Calculated properties

Calculations on the (01-12) surface of CeCuAsH [P-3m1] with DFT-r2SCAN yield a surface formation energy of 0.88 J m-2. With DFT-r2SCAN, we obtain for cubic Hf6ScN8(1 0 0) surface [Fm-3m, #225] a hydrogen adsorption energy calculated with the r²SCAN functional of -0.54 eV, a sulfur adsorption energy calculated with the r²SCAN functional of -0.93 eV and a r2SCAN-calculated ΔΔE_ads(H − S) of 0.39 eV.